DFT results

r²SCAN+rVV10 predicts that an antiparallel bilayer of ZrS2 on H-MoTe2 with its upper layer shifted 5/6 of the cell's long diagonal from AbA AcB stacking (sites lettered from the bottom, anions in capitals, strained to a common lattice, AbA BaC is at 1/3) (remark: not checked against measurements; rough, as the gap is nearly or fully closed) has an energy measured from that of the AbA BaC registry of 37.38 meV per unit cell, an interlayer separation measured between the facing planes of atoms of 3.582 Å and a dipole potential step (upper vacuum relative to lower vacuum) of -302.3 mV.
LDA predicts that an antiparallel bilayer of HfS2 on H-MoTe2 in AbA CbA stacking (sites labeled bottom to top, uppercase for anions and lowercase for cations, strained to the same lattice parameter) (remark: not checked against measurements; rough, as the gap is nearly or fully closed) has an energy measured from that of the AbA BaC registry of -22.55 meV per unit cell, an interlayer separation measured between the facing planes of atoms of 2.992 Å, a dipole potential step (upper vacuum relative to lower vacuum) of -389.3 mV, a rigid-layer shear mode frequency of 18.4 1/cm and an ω_LBM (rigid layers) of 31.6 1/cm.
rev-vdW-DF2 predicts that an antiparallel bilayer of CdI2-type ZnCl2 on H-MoTe2 midway between AbA BaC and AbA CbA stacking (sites labeled bottom to top, uppercase for anions and lowercase for cations, strained to the same lattice parameter) (remark: not checked against measurements; sensitive to the choice of valence shells) has an energy measured from that of the AbA BaC registry of 13.56 meV per unit cell and an interlayer separation measured between the facing planes of atoms of 3.472 Å.
optB86b-vdW gives an antiparallel bilayer of SnS2 on H-MoTe2 in AbA CbA stacking (sites labeled bottom to top, uppercase for anions and lowercase for cations, strained to the same lattice parameter) (remark: not checked against measurements; sensitive to the choice of valence shells) an energy measured from that of the AbA BaC registry of 6.96 meV per unit cell and an interlayer separation measured between the facing planes of atoms of 3.146 Å.
optB86b-vdW predicts that a bilayer of PtSSe (S-Pt-Se from the bottom) on H-MoTe2 midway between AbA BaC and AbA CbA stacking (sites lettered from the bottom, anions in capitals, strained to a common lattice) (remark: not checked against measurements; sensitive to the choice of valence shells) has an energy measured from that of the AbA BaC registry of 23.24 meV per unit cell and an interlayer separation measured between the facing planes of atoms of 3.215 Å.